At the PBEsol ΔSCF on r²SCAN+rVV10 geometries level, an O atom (bonded to C, and to Hf of the surface; O-C 1.27 Å, O-surface Hf 2.20 Å) of intact adsorbed dicobalt hexacarbonyl tert-butylacetylene on bare m-HfO2(-111) surface (adsorbate coverage of 0.76 per nm²) (remark: its lab check passed, but had no case like this; at best metastable, as a reacted form is lower) shows a binding energy Eb of the oxygen 1s level with respect to the vacuum level of the surface without adsorbates (calibrated to one measured line) of 536.55 eV and an O 1s BE shift from the substrate signal of 0.90 eV.
At the r²SCAN ΔSCF on r²SCAN+rVV10 geometries level, a surface O atom (bonded to 2 Al, and to Ti of the adsorbate; level with the adsorbate-free surface's top heavy atom; one of 2 alike) beside the adsorbed product of the step O-H* + O-TiCl3* → (O)2TiCl2* + HCl (earlier: TiCl4 binds at O-H and loses Cl as HCl) on hydroxyl-covered (0001) face of alpha-Al2O3 bearing 15.3 bridged OH groups per square nanometre (adsorbate coverage of 0.73 per nm²) (remark: its lab check passed, but had no case like this; the product may have lower forms) shows a binding energy Eb of the oxygen 1s level with respect to the vacuum level of the surface without adsorbates (calibrated to one measured line) of 534.32 eV, an O 1s BE shift from the substrate signal of 0.08 eV, an initial-state contribution to the O 1s core-level shift relative to the substrate peak of 0.58 eV and a relaxation contribution to the O 1s chemical shift with respect to the substrate peak of -0.50 eV.
According to r²SCAN ΔSCF on r²SCAN+rVV10 geometries, a surface O atom (bonded to 3 Zn, and to Zn of the adsorbate; level with the adsorbate-free surface's top heavy atom) beside the adsorbed product of the step O-ZnEt* + N2O → O-Zn(OEt)* + N2 (earlier: ZnEt2 binds at O-H and loses Et as C2H6) on hydroxylated wurtzite ZnO(0001), with 5.6 bridging OH per nm² (coverage 0.92 per nm²) (remark: its lab check passed, but had no case like this; the slab has an unscreened polarization field; the slab's own field lowers the top's lines by roughly 0.2 eV against the substrate's; the product may have lower forms) has a binding energy Eb of the oxygen 1s level with respect to the vacuum level of the surface without adsorbates (calibrated to one measured line) of 532.72 eV, an O 1s BE shift from the substrate signal of -0.56 eV and an initial-state contribution to the O 1s core-level shift relative to the substrate peak of -0.46 eV.
At the PBEsol ΔSCF on r²SCAN+rVV10 geometries level, an O atom (in C6H5CoO; bonded to C, and to Cu of the surface) of the adsorbed product of the step CoCp(CO)2 → Co(C5H5)(CO)* + CO* on bare Cu(100) (coverage 0.99 per nm²) (remark: its lab check passed, but had no case like this; the product may have lower forms) shows an O 1s binding energy (referenced to the Fermi level, calibrated to one measured line) of 531.55 eV.
According to PBEsol ΔSCF on r²SCAN+rVV10 geometries, a surface O atom (bonded to Si, and to Zr of the adsorbate; 0.4 Å below the adsorbate-free surface's top heavy atom; one of 2 alike) beside the adsorbed product of the step O-H* + O-Zr(NEtMe)3* → (O)2Zr(NEtMe)2* + HNEtMe (earlier: Zr(NEtMe)4 binds at O-H and loses NEtMe as HNEtMe) on amorphous SiO2 with 4.1 OH groups/nm² (adsorbate coverage of 0.69 per nm²) (remark: its lab check passed, but had no case like this; one small patch, and a learned potential made the glass; the surface is metastable, as it has a lower form; the product may have lower forms) has a binding energy Eb of the oxygen 1s level with respect to the vacuum level of the surface without adsorbates (calibrated to one measured line) of 536.67 eV and an O 1s BE shift from the substrate signal of -1.49 eV.
According to HSE06 ΔSCF on r²SCAN+rVV10 geometries, a surface O atom (bonded to H, and to C of the adsorbate; donating an H bond to F; 2.4 Å above the adsorbate-free surface's top heavy atom) beside reacted CF2 (split into CHFO (with OH from the slab, with no bond to the surface) and F (on Mg)) on (111) facet of MgO, hydroxylated to 13.1 bridging OH per nm² (adsorbate coverage of 1.09 per nm²) (remark: its lab check passed, but had no case like this; other products may be lower; less sure, as electrons probably drifted into a level that the hole pulls down) has a binding energy Eb of the oxygen 1s level with respect to the vacuum level of the surface without adsorbates (calibrated to one measured line) of 537.78 eV and an O 1s BE shift from the substrate signal of 5.69 eV.
At the PBEsol ΔSCF on r²SCAN+rVV10 geometries level, a surface O atom (bonded to 2 Zr, and to C of the adsorbate; 0.1 Å above the adsorbate-free surface's top heavy atom) beside intact adsorbed W(CO)6 on bare monoclinic ZrO2(-111) (coverage 0.75 per nm²) (remark: its lab check passed, but had no case like this) shows a binding energy Eb of the oxygen 1s level with respect to the vacuum level of the surface without adsorbates (calibrated to one measured line) of 536.57 eV and an O 1s BE shift from the substrate signal of 1.23 eV.
According to HSE06 ΔSCF on r²SCAN+rVV10 geometries, an O atom (in C5H2F6O2; bonded to H and C; donating an H bond to O) of reacted hexafluoroacetylacetone (enol) (inserted into a surface Si-Si bond) on Si(100)-(2×1), with one F on each dimer atom (coverage 0.85 per nm²) (remark: its lab check passed, but had no case like this; other products may be lower) has a binding energy Eb of the oxygen 1s level with respect to the vacuum level of the surface without adsorbates (calibrated to one measured line) of 539.25 eV.
According to PBEsol ΔSCF on r²SCAN+rVV10 geometries, a surface O atom (bonded to H and 3 In; donating an H bond to F; 0.9 Å below the adsorbate-free surface's top heavy atom) beside reacted HF (split into F (on In) and H (on O)) on In2O3(111) (bixbyite, hydroxylated, bridging OH: 3.4 nm⁻²) (adsorbate coverage of 0.56 per nm²) (remark: its lab check passed, but had no case like this; other products may be lower) has a binding energy Eb of the oxygen 1s level with respect to the vacuum level of the surface without adsorbates (calibrated to one measured line) of 536.14 eV and an O 1s BE shift from the substrate signal of 2.09 eV.
At the r²SCAN ΔSCF on r²SCAN+rVV10 geometries level, a surface O atom (bonded to 3 Mo, and to Hf of the adsorbate; 0.2 Å above the adsorbate-free surface's top heavy atom; one of 2 alike) beside reacted Hf(NEt2)4 (split into C12H30HfN3 (on O) and C4H10N (on Mo)) on Mo(110)-(2×1)-O (θ = 1/2, 3-fold hollow sites) (adsorbate coverage of 0.55 per nm²) (remark: its lab check passed, but had no case like this; other products may be lower) shows an O 1s binding energy (referenced to the Fermi level, calibrated to one measured line) of 530.38 eV.